DFT results

ωB97M-V//ωB97X-D3(BJ) gives the gas-phase ion-pair formation e⁻ + Mo(NtBu)2(NMe2) → Mo(NtBu)2⁻ + NMe2⁺ (rearranged) + e⁻ (remark: not checked against measurements) a thermochemical onset at 0 K of 7.97 eV.

HSE06 hybrid DFT gives interstitial H near the interface of Si2N2O on Si(001) (0.1 Å into the amorphous Si2N2O from interface 2, bonded to 1 N at charge +1, bonded to 1 Si at charge -1, Fermi level at the VBM of Si, against H2 molecules) (remark: one site in one model; its depth differs with its charge; not checked against measurements) a formation energy of the +1 charge state of -0.33 eV and a formation energy of the -1 charge state of 1.63 eV.

HSE06 ΔSCF on r2SCAN geometries gives an O atom (of a hydroxyl; neighbours In at 2.18 Å (which has 5 O), In at 2.20 Å (6 O), Zn at 2.38 Å (5 O); H at 0.998 Å; 1.0 Å from the defect) at interstitial H (charge +1; as a hydroxyl; nearest metals Zn at 2.4 Å, Ga at 2.4 Å, In at 2.4 Å, In at 2.5 Å and Zn at 2.6 Å) in amorphous 5:1:3 indium-gallium-zinc oxide (remark: a learned potential made the glass; without the cell's charged background, about 0.2 eV higher per unit of positive charge) an O 1s XPS binding energy shift vs. the mean over O atoms in the defect-free film of 1.00 eV.

r2SCAN+rVV10 gives 4H-SiC(0001), with one H on each top Si atom, after adsorbing 6.1 HF per nm² (0.98 nm² cell) (remark: a rebuilt layer, which a real surface needn't reach; from a provisional projection; on the hexagonally stacked one of this polytype's two terraces) a mean ICOHP in the unmodified structure for the back bonds to C that remain intact when surface Si binds 2 added F and is lifted of -7.02 eV and an ICOHP_avg of retained Si–C back bonds following the modification step (lifted surface Si coordinated by 2 introduced F) of -7.24 eV.

r2SCAN+rVV10 gives the reaction Ge-Ge + H2S → Ge-SH + H-Ge of one molecule with one Ge-Ge bond in a-GeSe (at one 2.59 Å bond picked for a low transition state, with the attacked Ge bonded to 3 Se and 1 Ge, and the leaving Ge to 2 Se and 2 Ge at angles of 95°, 100° and 168° to the bond, with the molecule beside it, before it reacts) (remark: a learned potential made the glass) a net charge on the attacked Ge by Bader partitioning of 0.69 e, a Bader charge q(Ge) of the leaving atom of 0.56 e, a partial charge (Bader) on the molecule's S of 0.04 e and a Bader effective charge of the H atom that undergoes transfer of 0.00 e.

HSE06 hybrid DFT predicts that the oxygen vacancy with an added fluorine atom near the interface of orthorhombic HfO2(100) deposited on amorphous SiO2 (0.7 Å into the orthorhombic HfO2 from interface 1) (remark: one site in one model; shallow levels aren't counted) has a most stable charge state for EF at the valence band maximum of orthorhombic HfO2 of 1 e and a stable charge state (EF at CBM of orthorhombic HfO2) of -1 e.

HSE06 on r2SCAN geometries gives an In atom (bonded to 5 O; 2.55 Å from the defect) at interstitial H (charge +1; as a hydroxyl; nearest metals In at 2.4 Å, In at 2.6 Å, In at 2.6 Å, In at 2.8 Å and In at 2.9 Å) in amorphous In-Ga oxide (In:Ga = 3:1) (remark: such values missed their lab check, which had only other elements; a learned potential made the glass) a ¹¹⁵In C_Q of -206 MHz.

RPBE//rev-vdW-DF2 gives N2H4* dissociation to NH2NH* + H* on Cl/Ir(111) with 7.8 Cl atoms/nm² (1.03 nm² cell) (remark: not checked against measurements; the layer rearranges into a higher form than its reference, and a lower one may exist; the search may have missed a lower arrangement of the layer) a ΔEr (each adsorbed species calculated separately) of 0.86 eV.

rev-vdW-DF2//r2SCAN+rVV10 gives ZnEt2 adsorbed on fluorinated monoclinic ZrO2(001), with 7.5 bridging F per nm² (coverage 0.93 per nm², intact) (remark: not checked against measurements) an energy of adsorption, negative when adsorption is favorable of -0.84 eV.

r2SCAN meta-GGA gives an O atom (bonded to 1 In and 2 Ga; 3.72 Å from the defect) at interstitial H (charge -1; as H on metal; nearest metals Ga at 1.5 Å, Ga at 2.5 Å, Ga at 2.7 Å, In at 2.9 Å and In at 3.2 Å) in amorphous In-Ga-Zn oxide (In:Ga:Zn = 2:3:1) (remark: not checked against measurements; a learned potential made the glass; usually not the lowest form at this charge; without the cell's charged background, about 0.2 eV higher per unit of positive charge; with the core hole its sign may differ) an O 1s XPS binding energy shift (initial-state approximation) referenced to the mean of all O sites in the defect-free film of -0.08 eV and an initial-state ΔBE(O 1s) vs. the same atom without the defect of 0.02 eV.

r2SCAN meta-GGA predicts that Co substituting for Ni at the Σ5 (310)[001] symmetric tilt grain boundary in fluorite NiSi2 (substituting for Ni 1.9 Å from the boundary plane, one solute atom per 0.92 nm²) (remark: not checked against measurements) has an energy change on moving the solute from a substitutional site in bulk NiSi2 to the segregation site of 0.20 eV.

PBE0-D3(BJ)//ωB97X-D3(BJ) predicts that an intermediate of the gas-phase ligand exchange ReCl5 + BH3 → ReHCl4 + BH2Cl (triplet, with both the old and the new bonds) (remark: not checked against measurements; strong spin-orbit coupling is left out) has an enthalpy minus the summed enthalpies of the isolated reactants, all at 298 K of -91.9 kJ/mol.

r2SCAN+rVV10 on r2SCAN geometries gives one impact of a neutral 15 eV Ar atom on amorphous SiO2 grafted with 4.1 Si-CH3 per nm² (incident along the normal, on a line that passes 0.98 Å from H 1.2 Å above the top and 1.54 Å from H 1.4 Å above the top, slab at 0 K, at the moment of the greatest force on the projectile) (remark: not checked against measurements; one trajectory, not a mean; a learned potential made the glass) a potential energy change ΔE_pot from the resting slab and far-off projectile of 5.32 eV.

ωB97X-D3(BJ) gives gaseous Zr(OMe)4(PH3) (name: tetramethoxo(phosphine)zirconium) a ZPE of 5.240 eV.

DD-RSH-CAM predicts that a Pt-on-Ga substitution (Pt_Ga) in luzonite Ga0.75Al0.25As (P-43m, no. 215) (an ordered alloy) has a ZPL position for electron capture by a center of charge 0 of 1.06 eV, a relaxation energy for electron capture in charge state 0 of 0.18 eV, a mean energy of the phonons coupled to electron capture by a center of charge 0 of 23 meV, a lower bound on the Huang–Rhys factor S for electron capture in charge state 0 of 7.8, a classical activation energy for non-radiative electron capture by a centre of charge 0 of 1.05 eV and a luminescence band maximum for radiative capture of an electron by the defect with charge 0 of 0.87 eV.

DD-RSH-CAM gives interstitial Pd in FeSi-type RuSi (P213) (remark: this charge state isn't settled) a distance between Pd and its nearest neighbor Si in the +1 charge state of 2.14 Å and a distance between Pd and its nearest neighbor Si in the -2 charge state of 2.14 Å.